Simulation summary

Task: estimate the HSE06 hybrid DFT result for BeCdSi2P4 [I-4, no. 82].
Answer: calculated bandgap energy 2.06 eV

Q: What does r2SCAN meta-GGA give for a (111)-oriented surface of Co20Ga3B6 [Fm-3m, no. 225]?
A: The surface energy is 2.01 J m⁻².

Q: What does r2SCAN meta-GGA give for Na3Mg2SbS6 [C2/m, no. 12]?
A: The theoretical density is 2.99 g/cc, the formation energy ΔEcp relative to the most competing phases is -14 meV atom⁻¹ and the cohesive energy per atom is 3.44 eV per atom.

Q: What does r2SCAN meta-GGA give for a (110)-oriented surface of Cd2ZnO3 [Cmc2_1, no. 36]?
A: The surface energy is 1.01 J m⁻².